DFT results

reaction AlH$_3$Cl* + Cu* → AlH$_2$Cl* + CuH* on Al/Cu-terminated θ-CuAl$_2$(101) by r2SCAN+rVV10//rev-vdW-DF2 (remark: this method puts whole depositions too far uphill) → reaction energy for separately adsorbed reactants and products -0.25 eV
cyclo[CH(SiCl$_2$)CHCHCHCH]* → cyclo[CH(SiCl)CHCHCHCH]* + Cl* on the Si-terminated C49-TiSi$_2$(021) surface (a < c < b setting) by rev-vdW-DF2 (remark: not checked against measurements) → reaction energy for separately adsorbed reactants and products -0.62 eV